Computed values

compound, case, method, remark, result
pristine Cu(111), "RuO4 adsorbed on a full inhibitor layer of octylphosphonic acid (bound by OctPO3H2 → PC8H18O3* + ½ H2; 5.4 per nm²), less one molecule per cell,, simulation cell cross-section 1.48 nm²", optB88-vdW//r2SCAN+rVV10, not checked against measurements; it binds more strongly between the inhibitors; the reference layer relaxed to a lower form, "energy of molecular adsorption, with negative values meaning bound -0.57 eV"
pristine (100) surface of TiN, "H2O adsorbed on a full inhibitor layer of butylphosphonic acid (bound by BuPO3H2 → PC4H10O3* + ½ H2; 5.6 per nm²), simulation cell cross-section 1.78 nm²", transition-state theory on optB88-vdW//r2SCAN+rVV10, r2SCAN+rVV10 missed its lab check on layers' densities and losses; its electronic state is in doubt, Arrhenius activation energy of molecular desorption at 250 °C 0.05 eV; log10(k_des/s⁻¹) for molecular desorption at 150 °C 12.6; log10(k_des/s⁻¹) for molecular desorption at 250 °C 12.7; log10(k_des/s⁻¹) for molecular desorption at 350 °C 12.8; log10(k_des/s⁻¹) for molecular desorption at 450 °C 12.8
aminated m-HfO2(001) with 3.8 bridging NH2/nm² and 3.8 bridging OH/nm², "Mo(CO)6 adsorbed, simulation cell cross-section 1.06 nm²", transition-state theory on r2SCAN+rVV10, not checked against measurements; the slab has a lower form, Arrhenius activation energy of molecular desorption at 250 °C 0.53 eV; log10 of the prefactor of molecular desorption in s⁻¹ at 250 °C 16.9; log10(k_des/s⁻¹) for molecular desorption at 150 °C 10.6; log10(k_des/s⁻¹) for molecular desorption at 250 °C 11.8; log10(k_des/s⁻¹) for molecular desorption at 350 °C 12.6
amorphous Si3N4 with 4.3 NH2 and 4.3 NH per nm², "reaction N-H* + HfCl4 → N-HfCl3* + HCl at a full inhibitor layer of (3-aminopropyl)triethoxysilane (bound by APTES → SiC9H22NO3* + H*; 1.7 per nm²), less one molecule per cell,, 1.16 nm² cell", rev-vdW-DF2//r2SCAN+rVV10, not checked against measurements; an unconfirmed saddle; its edge-sharing tetrahedra may be unusually reactive; one patch of a glass that a learned potential made; the slab has a lower form, "ETS relative to the separated reactants -1.43 eV; Ea from the adsorbed state 0.68 eV; change in transition-state energy due to the inhibitor (inhibited − uninhibited, most favorable site on each) -0.36 eV"
"native oxide of Co metal (wurtzite CoO(0001) model, 5.7 bridging OH groups per nm²)", "reaction O-H* + Hf(NO3)4 → O-Hf(NO3)3* + HNO3, 1.40 nm² supercell, gas pressure 10 Pa", transition-state theory on r2SCAN+rVV10, this method missed its lab check on sticking probabilities; a lower path may exist; includes a rearrangement of the surface; the adsorbed molecule has a nearly broken bond; with estimated vibrations, "log10 of the forward prefactor in s⁻¹ at 250 °C, with the adsorbed state as the initial state 11.2; lg(k/s⁻¹) for the reaction starting from the adsorbed state, 250 °C -0.9"
bare Mo(110), "reaction MoCl5 → MoCl4* + Cl* at a full inhibitor layer of butyltrihydroxysilane (bound by Si(nBu)(OH)3 → SiC4H11O3* + ½ H2; 5.2 per nm²), less one molecule per cell,, 1.54 nm² cell, gas at 10 Pa", transition-state theory on rev-vdW-DF2//r2SCAN+rVV10, "not checked against measurements; each molecule is taken to wait as the bound ion; from a constrained structure, not a true saddle; the reference layer relaxed to a lower form; the top is only an upper limit; the top may be a constrained point on the way into the layer; with estimated vibrations", common logarithm of the rate coefficient for the reverse process (per second) at 400 °C 6.0
pristine W(110), "reaction MoO2(acac)2 → MoO(acac)2* + O* (MoO2(acac)2 = bis(acetylacetonato)dioxomolybdenum) at a full inhibitor layer of acetylacetone (enol) (bound by Hacac → C5H7O2* + ½ H2; 2.7 per nm²), simulation cell cross-section 1.48 nm²", r2SCAN+rVV10, "not checked against measurements; other bonds change too; the inhibitors move aside, over an unknown barrier", "reaction energy to the adsorbed products, relative to the separated reactants -1.76 eV"
pristine Ru(0001), "reaction C4H10N* → C4H9N + H* at a full inhibitor layer of butylamine (bound by BuNH2 → C4H10N* + ½ H2; 2.5 per nm²), simulation cell cross-section 1.57 nm²", r2SCAN+rVV10, -, dTS(C–H) of the bond cleaved in the reaction 1.52 Å; dTS(C–Ru) of the bond cleaved in the reaction 2.15 Å; dTS(N–Ru) of the bond cleaved in the reaction 2.19 Å; lower bound on the magnitude of the imaginary vibrational frequency at the transition state 937 1/cm; ΔZPE‡ -0.19 eV
"dehydrated amorphous SiO2 with 1.4 free OH groups per nm² and strained, exposed Si atoms", "reaction [C6H5N]H* + Ru(EtCp)2 → [C6H5N]Ru(EtCp)* + EtCpH (Ru(EtCp)2 = bis(ethylcyclopentadienyl)ruthenium) at a full inhibitor layer of aniline (bound by aniline → C6H6N* + H*; 1.4 per nm²), 1.45 nm² supercell, gas pressure 10 Pa", transition-state theory on r2SCAN+rVV10, not checked against measurements; one patch of a glass that a learned potential made; the slab has a lower form; with estimated vibrations, "Arrhenius activation energy of the surface reaction starting from the adsorbed state at 250 °C 2.86 eV; log10 of the forward prefactor in s⁻¹ at 250 °C, with the adsorbed state as the initial state 11.1; lg(k/s⁻¹) for the reaction starting from the adsorbed state, 250 °C -16.5; common logarithm of the rate coefficient for the reverse process (per second) at 250 °C 3.5; Ea for desorption of the gaseous product (Arrhenius, 250 °C) 0.88 eV; base-10 logarithm of the Arrhenius A factor for release of the gaseous product from the surface, in s⁻¹, at 250 °C 20.5"
"bare cubic TaN(100), distorted", "reaction Ru(dmbd)(CO)3 → C9H9O3Ru* + H* (by C-H scission, with the H going to the surface's N; Ru(dmbd)(CO)3 = tricarbonyl(2,3-dimethylbutadiene)ruthenium), 1.54 nm² cell", rev-vdW-DF2//r2SCAN+rVV10, r2SCAN+rVV10 missed its lab check on barriers; a structure isn't fully relaxed; its electronic state is in doubt; the ideal slab's distortion is peculiar to this cell, ETS relative to the separated reactants -1.08 eV
"AlN(0001), with NH2 on three in four of the top Al atoms and NH3 on the rest, carrying the product of N-H* + Ru(cymene)(chd) → N-Ru(cymene)(chd·H)*", "reaction Ru(cymene)(chd·H)* + H2 → RuH(cymene)* + chd·H2, simulation cell cross-section 1.00 nm²", r2SCAN+rVV10, not checked against measurements; a higher saddle may lie on the way; a lower path may exist; the polar slab has an unscreened field; the precursor's own reaction is doubtful, ETS relative to the separated reactants 1.13 eV; largest barrier from a minimum on the path itself 0.26 eV